Relaxed structures from a DFT study of these cases:
- the reaction Sn(NH2)* + F* + NH3(g) → Sn(NH2)2* + HF(g) at a top Sn atom (originally bonded to 6 F) on SnF4(001)
- the reaction Sn(NH2)2* + 2 F* → Sn vacancy + SnF2(NH2)2(g) at a top Sn atom (originally bonded to 6 F) on SnF4(001)
- the reaction Sn* + 4 F* → Sn vacancy + SnF4(g) at a top Sn atom (originally bonded to 6 F) on SnF4(001)
- the reaction Sn* + 4 F* + 2 NH3(g) → Sn vacancy + SnF2(NH2)2(g) + 2 HF(g) at a top Sn atom (originally bonded to 6 F) on SnF4(001)
- the etch reaction SnF4(s) + 2 NH3(g) → SnF2(NH2)2(g) + 2 HF(g) of bulk SnF4 (I4/mmm)
- a top Sn atom (originally bonded to 6 F) carrying 1 NH2 (the surface has 1 F fewer) on SnF4(001)
- a top Sn atom (originally bonded to 6 F) carrying 2 NH2 (the surface has 2 F fewer) on SnF4(001)

They can include metastable forms and reference structures, such as a clean host or a free molecule. Learned potentials proposed many of the starting structures, and made any amorphous part.

A slab (118 F, 4 H, 2 N and 30 Sn atoms), relaxed in r2SCAN+rVV10 with the first 40 atoms held:
154
Lattice="12.8433 0 0 0.0001 12.8432 0 0 0 30" pbc="T T F"
F 6.421 -0.001 6
F 2.568 1.284 6
F 11.558 2.568 6
F 7.705 3.852 6
F 3.853 5.136 6
F 0 6.421 6
F 8.99 7.705 6
F 5.137 8.99 6
F 1.284 10.274 6
F 10.274 11.558 6
Sn 6.421 -0.001 7.871
F 4.495 0.642 7.851
F 10.916 0.641 7.852
Sn 2.568 1.284 7.872
F 0.641 1.926 7.852
F 7.064 1.926 7.851
Sn 11.558 2.568 7.872
F 3.21 3.21 7.852
F 9.632 3.211 7.852
Sn 7.705 3.852 7.872
F 5.779 4.495 7.852
F 12.201 4.494 7.852
Sn 3.852 5.137 7.872
F 1.926 5.779 7.852
F 8.348 5.779 7.852
Sn -0.001 6.421 7.871
F 4.495 7.063 7.851
F 10.916 7.063 7.852
Sn 8.99 7.705 7.872
F 0.642 8.347 7.852
F 7.063 8.348 7.852
Sn 5.137 8.989 7.872
F 3.21 9.632 7.852
F 9.633 9.632 7.852
Sn 1.284 10.274 7.872
F 5.779 10.916 7.852
F 12.201 10.916 7.852
Sn 10.274 11.558 7.872
F 1.927 12.2 7.852
F 8.348 12.2 7.852
F 6.427 0.002 9.761
F 2.569 1.282 9.761
F 8.983 1.276 9.773
F 5.146 2.56 9.803
F 11.553 2.562 9.761
F 7.708 3.848 9.762
F 1.276 3.856 9.806
F 3.856 5.137 9.762
F 10.278 5.136 9.808
F 6.418 6.436 9.813
F 12.841 6.425 9.761
F 2.576 7.703 9.806
F 8.988 7.707 9.761
F 5.139 8.989 9.761
F 11.541 9 9.823
F 1.283 10.273 9.761
F 3.86 11.559 9.83
F 10.271 11.564 9.762
F 12.839 12.837 9.81
F 7.71 10.28 9.868
Sn 0.001 -0.001 11.7
F 4.509 0.636 11.717
F 10.909 0.636 11.698
Sn 8.991 1.286 11.66
F 0.636 1.927 11.692
F 7.064 1.91 11.712
Sn 5.134 2.569 11.692
F 3.203 3.195 11.673
F 9.639 3.204 11.681
Sn 1.284 3.852 11.696
F 5.789 4.493 11.684
F 12.198 4.491 11.701
Sn 10.275 5.138 11.698
F 1.926 5.779 11.695
F 8.353 5.788 11.689
Sn 6.423 6.424 11.702
F 4.498 7.075 11.727
F 10.911 7.064 11.702
Sn 2.564 7.708 11.695
F 0.637 8.352 11.688
F 7.064 8.354 11.738
Sn 11.553 8.992 11.713
F 3.221 9.628 11.705
F 9.626 9.639 11.745
F 5.782 10.924 11.724
F 12.191 10.918 11.716
Sn 3.853 11.558 11.721
F 1.928 12.204 11.7
F 8.35 12.21 11.736
Sn 7.701 10.281 11.76
F 0.013 0.003 13.585
F 9.008 1.321 13.558
F 5.124 2.576 13.576
F 1.279 3.85 13.585
F 7.744 3.882 13.631
F 3.845 5.062 13.612
F 10.278 5.123 13.587
F 6.442 6.409 13.588
F 12.836 6.423 13.648
F 2.544 7.71 13.582
F 11.558 8.97 13.6
F 1.299 10.263 13.65
F 3.83 11.553 13.609
F 2.568 1.303 13.667
F 11.577 2.539 13.675
F 8.997 7.697 13.68
F 5.188 9.095 13.722
F 7.705 10.29 13.656
F 10.258 11.564 13.726
F 6.428 12.721 13.771
H 8.801 0.669 15.232
F 4.416 7.074 15.347
F 6.858 2.005 15.459
Sn 7.706 3.824 15.522
Sn 3.874 5.136 15.502
F 1.911 5.68 15.528
Sn 0.022 6.416 15.537
Sn 1.282 10.278 15.54
F 12.164 10.771 15.525
F 4.453 0.466 15.562
Sn 2.604 1.277 15.557
F 0.73 2.079 15.618
Sn 11.604 2.557 15.565
F 9.594 2.998 15.551
F 3.345 3.172 15.606
F 12.108 4.525 15.555
F 5.839 4.617 15.562
F 8.486 5.708 15.599
F 10.965 7.151 15.586
Sn 9.005 7.672 15.569
F 7.043 8.185 15.628
F 0.744 8.315 15.577
Sn 5.136 8.966 15.616
F 3.242 9.746 15.61
F 9.457 9.665 15.624
Sn 10.284 11.546 15.632
F 1.814 12.241 15.561
F 11.231 0.564 15.656
Sn 6.445 12.791 15.682
N 8.572 12.761 15.889
N 5.99 10.795 16.322
H 6.872 10.464 16.722
H 8.698 0.298 16.832
H 5.428 10.982 17.16
F 2.604 1.241 17.43
F 11.529 2.616 17.437
F 7.751 3.77 17.395
F 3.875 5.222 17.372
F 0.031 6.395 17.409
F 9.012 7.692 17.445
F 1.274 10.301 17.414
F 6.3 0.4 17.54
F 4.932 8.537 17.456
F 10.454 11.384 17.512

A slab (118 F, 4 H, 2 N and 30 Sn atoms), relaxed in r2SCAN+rVV10 with the first 40 atoms held:
154
Lattice="12.8433 0 0 0.0001 12.8432 0 0 0 30" pbc="T T F"
F 6.421 -0.001 6
F 2.568 1.284 6
F 11.558 2.568 6
F 7.705 3.852 6
F 3.853 5.136 6
F 0 6.421 6
F 8.99 7.705 6
F 5.137 8.99 6
F 1.284 10.274 6
F 10.274 11.558 6
Sn 6.421 -0.001 7.871
F 4.495 0.642 7.851
F 10.916 0.641 7.852
Sn 2.568 1.284 7.872
F 0.641 1.926 7.852
F 7.064 1.926 7.851
Sn 11.558 2.568 7.872
F 3.21 3.21 7.852
F 9.632 3.211 7.852
Sn 7.705 3.852 7.872
F 5.779 4.495 7.852
F 12.201 4.494 7.852
Sn 3.852 5.137 7.872
F 1.926 5.779 7.852
F 8.348 5.779 7.852
Sn -0.001 6.421 7.871
F 4.495 7.063 7.851
F 10.916 7.063 7.852
Sn 8.99 7.705 7.872
F 0.642 8.347 7.852
F 7.063 8.348 7.852
Sn 5.137 8.989 7.872
F 3.21 9.632 7.852
F 9.633 9.632 7.852
Sn 1.284 10.274 7.872
F 5.779 10.916 7.852
F 12.201 10.916 7.852
Sn 10.274 11.558 7.872
F 1.927 12.2 7.852
F 8.348 12.2 7.852
F -0.001 0 9.816
F 6.421 0 9.761
F 2.571 1.279 9.761
F 8.986 1.281 9.784
F 5.143 2.562 9.835
F 11.555 2.565 9.761
F 1.288 3.846 9.821
F 7.707 3.847 9.761
F 3.853 5.135 9.761
F 10.273 5.134 9.814
F -0.001 6.421 9.761
F 6.422 6.421 9.82
F 2.57 7.708 9.814
F 8.989 7.707 9.761
F 5.136 8.995 9.761
F 11.555 8.997 9.82
F 1.288 10.278 9.761
F 7.7 10.281 9.835
F 3.858 11.562 9.785
F 10.271 11.563 9.761
Sn 0 0 11.706
F 4.501 0.635 11.717
F 10.913 0.636 11.697
Sn 8.992 1.283 11.672
F 0.645 1.923 11.713
F 7.069 1.911 11.72
Sn 5.142 2.568 11.725
F 3.211 3.199 11.716
F 9.629 3.205 11.701
Sn 1.287 3.852 11.711
F 5.783 4.492 11.712
F 12.201 4.488 11.702
Sn 10.276 5.137 11.704
F 1.926 5.778 11.704
F 8.349 5.777 11.711
Sn 6.422 6.422 11.711
F 4.494 7.066 11.711
F 10.917 7.066 11.703
Sn 2.568 7.706 11.704
F 0.642 8.354 11.702
F 7.06 8.351 11.711
Sn 11.556 8.991 11.711
F 3.214 9.638 11.701
F 9.632 9.645 11.716
Sn 7.702 10.276 11.725
F 5.774 10.932 11.72
F 12.198 10.92 11.713
Sn 3.852 11.56 11.673
F 1.931 12.207 11.696
F 8.342 12.208 11.717
F 0 0 13.593
F 9.033 1.273 13.567
F 5.15 2.564 13.611
F 1.276 3.846 13.598
F 10.289 5.139 13.588
F 6.422 6.422 13.595
F 2.554 7.704 13.588
F 11.566 8.997 13.598
F 7.694 10.279 13.611
F 3.81 11.57 13.568
F 2.594 1.292 13.724
F 11.551 2.558 13.695
F 7.703 3.816 13.72
F 3.838 5.104 13.685
F -0.001 6.421 13.69
F 9.005 7.738 13.685
F 5.14 9.028 13.719
F 1.292 10.286 13.694
F 10.249 11.553 13.725
F 6.421 -0.001 13.817
H 8.416 1.464 15.275
H 4.424 11.38 15.283
F 8.197 5.818 15.516
F 4.645 7.026 15.514
F 10.683 0.706 15.602
Sn 2.569 1.32 15.614
F 0.583 1.765 15.585
Sn 11.56 2.577 15.585
F 9.752 3.482 15.642
Sn 7.686 3.833 15.627
F 5.704 4.326 15.612
F 12.384 4.435 15.619
Sn 3.854 5.166 15.576
F 1.971 5.941 15.59
Sn 0 6.422 15.58
F 10.871 6.903 15.591
Sn 8.988 7.677 15.576
F 0.46 8.408 15.617
F 7.138 8.517 15.611
Sn 5.157 9.01 15.626
F 3.091 9.362 15.64
Sn 1.283 10.267 15.584
F 12.259 11.078 15.584
Sn 10.273 11.524 15.614
F 2.159 12.137 15.601
Sn 6.421 0 15.742
F 4.564 0.977 15.722
F 3.014 3.301 15.656
F 9.828 9.543 15.655
F 8.278 11.865 15.723
N 7.649 1.73 15.898
N 5.195 11.113 15.901
H 7.987 1.64 16.862
H 4.862 11.201 16.866
F 3.858 5.203 17.447
F 8.985 7.642 17.447
F 2.485 1.256 17.485
F 11.565 2.506 17.458
F 7.709 4.083 17.501
F 0 6.423 17.452
F 5.134 8.758 17.5
F 1.277 10.337 17.456
F 10.359 11.587 17.485
F 6.422 0.001 17.661

A slab (118 F, 4 H, 2 N and 30 Sn atoms), relaxed in r2SCAN+rVV10 with the first 40 atoms held:
154
Lattice="12.8433 0 0 0.0001 12.8432 0 0 0 30" pbc="T T F"
F 6.421 -0.001 6
F 2.568 1.284 6
F 11.558 2.568 6
F 7.705 3.852 6
F 3.853 5.136 6
F 0 6.421 6
F 8.99 7.705 6
F 5.137 8.99 6
F 1.284 10.274 6
F 10.274 11.558 6
Sn 6.421 -0.001 7.871
F 4.495 0.642 7.851
F 10.916 0.641 7.852
Sn 2.568 1.284 7.872
F 0.641 1.926 7.852
F 7.064 1.926 7.851
Sn 11.558 2.568 7.872
F 3.21 3.21 7.852
F 9.632 3.211 7.852
Sn 7.705 3.852 7.872
F 5.779 4.495 7.852
F 12.201 4.494 7.852
Sn 3.852 5.137 7.872
F 1.926 5.779 7.852
F 8.348 5.779 7.852
Sn -0.001 6.421 7.871
F 4.495 7.063 7.851
F 10.916 7.063 7.852
Sn 8.99 7.705 7.872
F 0.642 8.347 7.852
F 7.063 8.348 7.852
Sn 5.137 8.989 7.872
F 3.21 9.632 7.852
F 9.633 9.632 7.852
Sn 1.284 10.274 7.872
F 5.779 10.916 7.852
F 12.201 10.916 7.852
Sn 10.274 11.558 7.872
F 1.927 12.2 7.852
F 8.348 12.2 7.852
F 8.954 1.292 9.744
F 6.428 0.018 9.762
F 2.585 1.29 9.761
F 5.172 2.552 9.752
F 11.542 2.559 9.761
F 7.698 3.835 9.763
F 1.267 3.854 9.809
F 3.859 5.123 9.762
F 10.268 5.128 9.839
F 6.412 6.413 9.84
F 12.841 6.421 9.76
F 2.578 7.701 9.818
F 8.986 7.707 9.76
F 5.138 8.988 9.76
F 11.555 8.997 9.818
F 1.289 10.274 9.761
F 10.266 11.575 9.761
F 0.019 12.839 9.809
F 7.704 10.289 9.864
F 3.867 11.566 9.869
F 10.921 0.638 11.643
Sn 9.005 1.278 11.627
Sn 5.123 2.573 11.635
F 3.203 3.199 11.643
F 4.535 0.639 11.729
F 0.639 1.926 11.701
F 9.604 3.207 11.697
Sn 1.275 3.856 11.7
F 5.796 4.477 11.703
F 12.191 4.484 11.704
Sn 10.267 5.14 11.73
F 1.921 5.779 11.698
F 8.351 5.795 11.701
Sn 6.423 6.422 11.731
F 4.496 7.073 11.733
F 10.908 7.067 11.706
Sn 2.566 7.706 11.708
F 0.641 8.352 11.692
F 7.055 8.351 11.723
Sn 11.559 8.989 11.71
F 3.228 9.626 11.723
F 9.638 9.636 11.71
F 5.783 10.913 11.735
F 12.198 10.919 11.706
F 1.938 12.215 11.712
F 8.318 12.222 11.723
Sn 0.011 12.839 11.7
F 7.061 1.913 11.802
Sn 7.706 10.272 11.756
Sn 3.862 11.553 11.762
F 9.105 1.243 13.524
F 5.032 2.598 13.533
F 12.825 0.012 13.586
F 1.289 3.843 13.586
F 3.833 5.095 13.629
F 10.311 5.137 13.615
F 6.409 6.451 13.614
F 2.542 7.718 13.594
F 11.561 8.989 13.598
F 7.785 10.228 13.638
F 3.779 11.562 13.646
F 2.59 1.294 13.692
F 11.53 2.574 13.681
F 7.778 4.051 13.747
F 12.823 6.43 13.656
F 8.975 7.652 13.722
F 1.288 10.28 13.656
F 10.256 11.569 13.694
F 5.201 9.167 13.788
F 6.299 12.488 13.905
H 7.829 1.616 14.528
H 6.31 2.111 14.508
N 7.068 1.882 15.166
F 4.502 7.092 15.368
F 0.613 1.897 15.525
Sn 3.847 5.191 15.522
F 1.919 5.814 15.517
Sn 12.837 6.426 15.547
Sn 1.28 10.283 15.547
F 12.227 10.977 15.537
F 10.833 0.66 15.602
Sn 2.547 1.319 15.583
Sn 11.548 2.572 15.573
F 3.185 3.251 15.612
F 5.74 4.495 15.596
F 12.241 4.484 15.582
F 10.901 7.008 15.603
Sn 8.988 7.682 15.613
F 0.592 8.372 15.57
F 3.177 9.597 15.639
F 9.713 9.59 15.583
Sn 10.282 11.538 15.585
F 1.964 12.203 15.595
F 4.459 0.696 15.732
F 9.655 3.26 15.656
Sn 7.678 3.826 15.66
F 8.296 5.789 15.73
F 7.104 8.427 15.668
Sn 5.148 9.017 15.682
F 8.345 12.075 15.726
Sn 6.417 12.832 15.809
N 5.619 10.952 16.466
H 4.734 11.226 16.903
H 6.195 10.728 17.284
F 11.621 2.543 17.444
F 3.82 5.271 17.392
F 0.034 6.429 17.419
F 1.268 10.304 17.422
F 2.454 1.315 17.456
F 7.668 3.859 17.54
F 9.033 7.771 17.485
F 5.01 8.498 17.504
F 10.37 11.508 17.458
F 6.602 0.37 17.671

A slab (118 F, 4 H, 2 N and 30 Sn atoms), relaxed in r2SCAN+rVV10 with the first 40 atoms held:
154
Lattice="12.8433 0 0 0.0001 12.8432 0 0 0 30" pbc="T T F"
F 6.421 -0.001 6
F 2.568 1.284 6
F 11.558 2.568 6
F 7.705 3.852 6
F 3.853 5.136 6
F 0 6.421 6
F 8.99 7.705 6
F 5.137 8.99 6
F 1.284 10.274 6
F 10.274 11.558 6
Sn 6.421 -0.001 7.871
F 4.495 0.642 7.851
F 10.916 0.641 7.852
Sn 2.568 1.284 7.872
F 0.641 1.926 7.852
F 7.064 1.926 7.851
Sn 11.558 2.568 7.872
F 3.21 3.21 7.852
F 9.632 3.211 7.852
Sn 7.705 3.852 7.872
F 5.779 4.495 7.852
F 12.201 4.494 7.852
Sn 3.852 5.137 7.872
F 1.926 5.779 7.852
F 8.348 5.779 7.852
Sn -0.001 6.421 7.871
F 4.495 7.063 7.851
F 10.916 7.063 7.852
Sn 8.99 7.705 7.872
F 0.642 8.347 7.852
F 7.063 8.348 7.852
Sn 5.137 8.989 7.872
F 3.21 9.632 7.852
F 9.633 9.632 7.852
Sn 1.284 10.274 7.872
F 5.779 10.916 7.852
F 12.201 10.916 7.852
Sn 10.274 11.558 7.872
F 1.927 12.2 7.852
F 8.348 12.2 7.852
F 0.003 0.004 9.808
F 2.572 1.28 9.761
F 8.973 1.275 9.818
F 5.138 2.557 9.834
F 11.556 2.567 9.761
F 7.703 3.849 9.761
F 1.284 3.851 9.816
F 3.853 5.135 9.761
F 10.276 5.141 9.811
F 0.003 6.421 9.761
F 6.415 6.418 9.813
F 2.572 7.705 9.814
F 8.986 7.708 9.761
F 5.137 8.995 9.761
F 11.56 8.986 9.812
F 1.292 10.275 9.761
F 7.7 10.289 9.822
F 3.861 11.563 9.796
F 10.272 11.559 9.762
F 6.418 12.841 9.761
Sn 12.841 0 11.697
F 4.496 0.632 11.731
F 10.913 0.641 11.689
Sn 8.987 1.286 11.707
F 0.649 1.925 11.709
F 7.054 1.91 11.736
Sn 5.133 2.566 11.724
F 3.206 3.204 11.709
F 9.623 3.216 11.689
Sn 1.283 3.853 11.706
F 5.778 4.493 11.708
F 12.201 4.499 11.701
Sn 10.274 5.138 11.701
F 1.933 5.779 11.705
F 8.349 5.786 11.697
Sn 6.421 6.419 11.703
F 4.496 7.069 11.713
F 10.919 7.063 11.705
Sn 2.568 7.705 11.704
F 0.645 8.35 11.704
F 7.052 8.349 11.695
Sn 11.559 8.991 11.703
F 3.212 9.634 11.696
F 9.632 9.626 11.696
Sn 7.704 10.273 11.711
F 5.776 10.929 11.727
F 12.227 10.907 11.684
Sn 3.851 11.558 11.684
F 1.93 12.204 11.7
F 8.332 12.205 11.745
F 9.007 1.311 13.594
F 5.121 2.587 13.611
F 11.548 2.581 13.629
F 1.288 3.871 13.594
F 7.715 3.893 13.649
F 10.277 5.139 13.591
F 6.422 6.43 13.592
F 2.571 7.722 13.594
F 11.565 8.977 13.593
F 7.719 10.232 13.596
F 3.806 11.517 13.58
F 10.373 11.52 13.604
F 12.837 12.841 13.583
F 2.593 1.273 13.724
F 3.859 5.134 13.67
F 0.016 6.425 13.661
F 8.983 7.684 13.663
F 5.145 9.018 13.698
F 1.27 10.278 13.697
F 6.318 12.833 13.837
H 4.058 12.148 15.311
F 8.413 12.258 15.378
F 11.031 0.601 15.542
F 0.682 2.049 15.506
Sn 11.574 2.561 15.519
Sn 7.72 3.869 15.54
Sn 0.011 6.413 15.549
F 9.562 9.651 15.546
Sn 10.273 11.558 15.494
Sn 2.581 1.286 15.63
F 6.883 2.042 15.57
F 9.611 3.122 15.558
F 3.361 3.179 15.617
F 12.121 4.52 15.567
F 5.841 4.65 15.597
Sn 3.867 5.139 15.559
F 1.909 5.686 15.584
F 8.466 5.749 15.617
F 4.379 7.107 15.558
F 10.954 7.136 15.567
Sn 9.004 7.707 15.551
F 7.029 8.19 15.617
F 0.75 8.311 15.586
Sn 5.155 8.981 15.588
F 3.28 9.835 15.597
Sn 1.267 10.276 15.586
Sn 6.434 0.024 15.743
F 6.036 10.787 15.727
F 12.137 10.765 15.66
F 1.629 12.265 15.65
N 4.29 0.087 15.928
H 4.162 12.608 16.892
F 11.552 2.544 17.393
F 7.732 3.801 17.42
F 3.876 5.165 17.433
F 0.001 6.416 17.422
F 9.026 7.741 17.425
F 10.142 11.604 17.373
F 2.347 1.448 17.504
F 5.075 8.926 17.462
F 1.337 10.224 17.459
N 6.726 0.038 17.721
H 7.1 0.936 18.021
H 7.406 12.177 17.996

A molecule (2 F, 4 H, 2 N and 1 Sn atoms), relaxed in r2SCAN+rVV10:
9
pbc="F F F"
Sn 0.079 0.039 0.437
F -0.613 1.341 1.663
F 1.205 -1.058 1.535
N 1.315 0.74 -0.971
H 0.946 1.549 -1.455
H 2.215 0.996 -0.58
N -1.555 -0.849 -0.297
H -1.353 -1.727 -0.761
H -2.238 -1.032 0.429

A molecule (2 F, 4 H, 2 N and 1 Sn atoms), relaxed in r2SCAN+rVV10:
9
pbc="F F F"
Sn -0.313 0.232 -0.376
F -1.102 -0.54 -1.936
F -0.924 2.039 -0.49
N -1.178 -0.491 1.281
H -0.533 -0.941 1.917
H -1.66 0.242 1.789
N 1.659 0.132 -0.713
H 2.191 -0.245 0.062
H 1.86 -0.428 -1.534
